Calculated properties

Formula; System; Method; Remark; Result
S on the N site of a two-Si-coordinated N dangling bond near the interface of Si₃N₄ on the polar surfaces of GaN; 2.5 Å deep in a-Si₃N₄ on N-face GaN (000-1), interface 2; HSE06; "one site in one model; one charge is only metastable; the glass itself may hold the carrier; this method missed its lab check"; thermodynamic charge-state transition energy (-1/-2) from the valence band top of GaN 4.20 eV
near-interface N vacancy in Al₂SiO₅/GaN(0001); d = 0.8 Å from interface 2 into GaN, (000-1) N-face of GaN abutting Al₂SiO₅, NN: 3 Ga + 1 Si; TASK; "one site in one model; one charge is only metastable; the same calculation in HSE06 missed its lab check"; thermodynamic charge-state transition energy (-1/-2) from the valence band top of GaN 3.87 eV
V_Ga near the SiO₂/GaN(1-100) interface; in the GaN, 0.6 Å away from interface 2, site bonded to 3 nitrogen and 1 oxygen atoms; r2SCAN; "one site in one model; a metastable level in HSE06; includes a wider rearrangement of the stack; the carrier is trapped on other atoms nearby; not converged with the cell's size; the same calculation in HSE06 missed its lab check"; "thermodynamic charge-state transition energy (+3/+2) from the valence band top of GaN 0.46 eV; thermodynamic charge-state transition energy (+2/+1) from the valence band top of GaN 0.08 eV"
V_Ga near the HfO₂/GaN(0001) interface; 4.2-Å depth in GaN relative to interface 2, (000-1) (N-polar) GaN face adjoining HfO₂, bonded to 4 N atoms; TASK; "one site in one model; one charge is only metastable; the defect moves or rebonds away from this site; includes a wider rearrangement of the stack; not converged with the cell's size; the same calculation in HSE06 missed its lab check"; thermodynamic charge-state transition energy (+4/+3) from the valence band top of GaN -0.03 eV
an N vacancy with added H near the interface of Al2O3 on GaN(0001); 1.5 Å into the GaN from interface 1, the Ga face, (0001), of GaN against Al2O3; r2SCAN; "one site in one model; one charge is only metastable; the passivant doesn't stay bonded at the defect; includes a wider rearrangement of the stack; its depth differs with its charge; the same calculation in HSE06 missed its lab check"; "thermodynamic charge-state transition energy (+3/+2) from the valence band top of GaN -0.13 eV; thermodynamic charge-state transition energy (+2/+1) from the valence band top of GaN 2.77 eV"